{"formula": "Ta2W5(10-17) slab", "sg": "R-3m", "xc": "r²SCAN", "specific surface energy [J m⁻²]": 3.4}
{"formula": "cubic perovskite BaMoO3(100) slab", "xc": "PBEsol", "specific surface energy [J m⁻²]": 1.3}
{"formula": "Ba4Ti3O10", "sg": "Cmce", "case": "(100) surface", "xc": "r²SCAN+rVV10", "specific surface energy [J m⁻²]": 1.1}
{"formula": "R-phase BiFeO3(0001) slab", "xc": "r²SCAN+U", "specific surface energy [J m⁻²]": 1.1}
{"formula": "Ba2Ag3In(31-2) slab", "sg": "Cm", "xc": "r²SCAN", "specific surface energy [J m⁻²]": 0.5}
{"formula": "Ag16Ga8B8OS31(1-10) slab", "sg": "P1", "xc": "r²SCAN", "specific surface energy [J m⁻²]": 0.3}
{"formula": "Fe3In(100) slab", "sg": "Pm-3m", "xc": "r²SCAN", "specific surface energy [J m⁻²]": 1.7}
{"formula": "ordered Hg0.8Cd0.2Se(116) slab", "sg": "I-4m2", "xc": "r²SCAN+rVV10", "specific surface energy [J m⁻²]": 0.4}